First-principles data

Task: estimate the WC result for Zr5NbN6 [P-6m2, no. 187] (remark: doubtful: it includes the strain energy of another functional's geometry).
Answer: heat of formation -2.00 eV/atom

Q: What does GGA-PBEsol give for NaAlSe2S [Cm] (remark: doubtful: it relaxed to a cell whose proportions differ from the given one's by over 8%)?
A: The heat of formation is -0.66 eV/atom.

Q: What does GGA-PBEsol give for Ge4S3Te [R3m, no. 160]?
A: The heat of formation is -0.04 eV/atom.

Task: estimate the vdW-DF-cx result for YVS4 [I41/amd] (remark: doubtful: it includes the strain energy of another functional's geometry).
Answer: heat of formation -1.33 eV/atom

Task: estimate the GGA-PBEsol result for Zn6STe5 [C222, no. 21].
Answer: heat of formation -0.45 eV/atom

Q: What does HSE06+D3(BJ) give for InAlSe3 [C2/m, no. 12]?
A: The heat of formation is -0.71 eV/atom.

Q: What does OFR2 give for MnNi5 [Cmmm] (remark: doubtful: it includes the strain energy of another functional's geometry)?
A: The heat of formation is -0.09 eV/atom.

Task: estimate the vdW-DF-cx result for Zr3S4Se2 [Cm, no. 8] (remark: doubtful: it includes the strain energy of another functional's geometry).
Answer: heat of formation -1.68 eV/atom

Task: estimate the PET-OMAD-S (machine-learned potential) result for ZrSi3C4 [Amm2, no. 38].
Answer: heat of formation -0.01 eV/atom

Task: estimate the r²SCAN result for In2AlGaSe6 [P1].
Answer: heat of formation -0.77 eV/atom

Q: What does GGA-PBEsol give for Ga3Al2N2As3 [I-4m2, no. 119]?
A: The heat of formation is -0.31 eV/atom.

Q: What does MACE-MPA-0 (machine-learned potential) give for Ta4CuAgAl6 [C2/m, no. 12]?
A: The heat of formation is -0.17 eV/atom.

Task: estimate the r²SCAN result for BiFeO3 [R-3c, no. 167].
Answer: heat of formation -1.35 eV/atom

Q: What does SevenNet-0 (machine-learned potential) give for BSi2As [I-42d, no. 122]?
A: The heat of formation is -0.03 eV/atom.

Q: What does GGA-PBEsol give for NaLiSc2Te4 [I-4]?
A: The heat of formation is -0.94 eV/atom.

Q: What does BLYP give for Ge11Sn5 [P3m1, no. 156] (remark: doubtful: it includes the strain energy of another functional's geometry)?
A: The heat of formation is 0.15 eV/atom.

Task: estimate the r²SCAN result for Mn2FeOsSi8 [I4/mmm, no. 139].
Answer: heat of formation -0.19 eV/atom

Q: What does r²SCAN give for TiAuCl6 [P-1, no. 2] (remark: doubtful: it includes the strain energy of another functional's geometry)?
A: The heat of formation is -1.20 eV/atom.

Task: estimate the HSE result for Rb2HOBr [P21/m, no. 11].
Answer: heat of formation -1.57 eV/atom

Q: What does r²SCAN give for Pt5IrSi3 [Amm2, no. 38]?
A: The heat of formation is -0.61 eV/atom.

Task: estimate the GGA-PBEsol result for Ag4CuAu3Sb4 [I-42m, no. 121].
Answer: heat of formation 0.03 eV/atom

Task: estimate the r²SCAN result for V3PdN [Pm-3m, no. 221].
Answer: heat of formation -0.69 eV/atom

Q: What does r2SCAN+D3(BJ)-ATM give for K2AlF5 [P4/mmm, no. 123]?
A: The heat of formation is -3.54 eV/atom.

Task: estimate the GGA-PBEsol result for BaY3Pd [Pm-3m, no. 221].
Answer: heat of formation -0.19 eV/atom